Calculations on the O 1s XPS peak of Li1 O3 Ta1 (#62) with HSE06 yield a binding energy with respect to the top of the valence band of 526.84 eV.
With r2SCAN, we obtain for the In 3d XPS peak of Ga1 In3 Sb4 (#215) (reference: indium, in space group 139) a binding energy with respect to the top of the valence band of 444.11 eV, a BE shift of 0.21 eV, a core-level shift excluding final-state screening of -0.15 eV and a screening contribution to ΔEB of 0.36 eV.
Calculations on the N 1s XPS peak of C₄H₆F₄Li₂N₂O₁₁S₄ (#2) with HSE06 yield a binding energy with respect to the top of the valence band of 395.82 eV.
Calculations on the Mg 2p3/2 XPS peak of güggenite (Cu₂MgO₃) with HSE06 yield a binding energy with respect to the top of the valence band of 47.18 eV.
Calculations on the P 2p3/2 XPS peak of Al3 Ga1 P4 (#215) with HSE06 yield a binding energy with respect to the top of the valence band of 127.44 eV.
With r2SCAN, we obtain for the Si 2p XPS peak of chalcopyrite CdSiAs₂ (reference: silicon, in space group 227) a binding energy with respect to the top of the valence band of 99.91 eV, a BE shift of 1.12 eV, a core-level shift excluding final-state screening of 1.19 eV and a screening contribution to ΔEB of -0.06 eV.
With HSE06, we obtain for the F 1s core level of BaZn(BO3)F (P-6) a binding energy with respect to the top of the valence band of 680.78 eV.
With r2SCAN, we obtain for the O 1s XPS peak of Ca3 O8 V2 (#12) (reference: IrO2, in space group 136) a binding energy with respect to the top of the valence band of 527.83 eV, a BE shift of -2.17 eV, a core-level shift excluding final-state screening of -3.61 eV and a screening contribution to ΔEB of 1.45 eV.
Calculations on the Ge 3d XPS peak of Ge3 Si1 (#115) (reference: germanium, in space group 227) with r2SCAN yield a binding energy with respect to the top of the valence band of 29.23 eV, a BE shift of -0.13 eV, a core-level shift excluding final-state screening of -0.18 eV and a screening contribution to ΔEB of 0.06 eV.
Calculations on the O 1s XPS peak of cubic Y₂O₃ (#206) with HSE06 yield a binding energy with respect to the top of the valence band of 525.99 eV.
With r2SCAN, we obtain for the Sb 3d XPS peak of rhombohedral Sb₂Te₃ (#166) (reference: antimony, in space group 166) a binding energy with respect to the top of the valence band of 528.78 eV, a BE shift of 0.58 eV, a core-level shift excluding final-state screening of 0.33 eV and a screening contribution to ΔEB of 0.24 eV.
Calculations on the As 3d5/2 XPS peak of As1 In4 P3 (#215) with HSE06 yield a binding energy with respect to the top of the valence band of 39.61 eV.